{"formula": "TaNbWSi6", "sg": "Fmm2", "xc": "r²SCAN+D3(BJ)-ATM+SOC", "density of states within about 0.2 eV of the Fermi level [states/eV per atom]": 0.243}
{"formula": "Ba2MgSn6(11-20) slab", "sg": "P-3m1", "case": "13.9 Å thick layer", "xc": "r2SCAN meta-GGA", "density of states within about 0.2 eV of the Fermi level [states/eV per atom]": 0.395}
{"formula": "BaCuSe2", "case": "(001)-oriented film, around 9 Å in thickness, indices relative to the ordered structure's axes, outermost Se exchanged for S", "xc": "HISS", "density of states within about 0.2 eV of the Fermi level [states/eV per atom]": 0.164}
{"formula": "Ta3Cr", "case": "(110)-oriented film, ca. 9 Å thick, outermost chromium exchanged for molybdenum", "xc": "HSE06 hybrid DFT", "density of states within about 0.2 eV of the Fermi level [states/eV per atom]": 0.709}